Calculated properties

Task: estimate the WC result for wurtzite AlP in P63mc (remark: without LO-TO splitting).
Answer: highest-frequency Γ mode without LO–TO splitting 439 1/cm

Q: What does PBE+D3(BJ) give for WNbS2Te2 in #187?
A: The average volume per atom is 20.7 Å^3/atom.

Q: What does PET-OMat-S+D3(BJ) (machine-learned potential) give for ordered LiCl0.75Br0.25 in #12 (+1.2% biaxial strain in the (010) plane)?
A: The average volume per atom is 17.1 Å^3/atom.

Task: estimate the DFT-LDA result for AsSbSe2Te in #160.
Answer: ΔH_f -0.10 eV/atom

Task: estimate the DFT (PBE) result for a nanosheet of WSeTe.
Answer: average in-plane Young's modulus Y_2D 101.6 N/m

Q: What does DFT (PBEsol) give for BaMnSb2 (barium manganese antimonide) in #139 (+1.5% uniaxial strain along [110])?
A: The total magnetic moment per atom is 0.00 μ_B/atom.

Q: What does AM05+U give for Li3Fe3PdO8 (lithium iron palladium oxide) in #166 (+1.6% biaxial strain in the (0001) plane, other dimensions held)?
A: The largest on-site spin moment is 4.274 μB.

Task: estimate the PBE+D3(BJ) result for Sc2Se2Te in #160 (-0.5% biaxial strain in the (0001) plane).
Answer: ε_⊥ (normal to the (0001) plane) 0.274 %

Task: estimate the PET-OMat-S (machine-learned potential) result for ordered Sn1.5Ge1.5N4 in #6 (-1.5% biaxial strain in the (001) plane).
Answer: average volume per atom 14.3 Å^3/atom

Task: estimate the DFT (PBEsol) result for In2ScGa2AlN6 in #8.
Answer: average volume per atom 13.0 Å^3/atom

Q: What does DFT-LDA give for Ge2VSbTe5 in P3m1 (-2.25% biaxial strain in the (0001) plane, other dimensions held)?
A: The DOS within ~0.2 eV of E_F is 0.457 states/eV per atom, the spin polarization near the Fermi level is 93.36 % and the largest on-site spin moment is 1.964 μB.

Q: What does PET-OMAD-S (machine-learned potential) give for Ti2Mo3Ni in P3m1 (at 10 GPa)?
A: The average volume per atom is 14.2 Å^3/atom.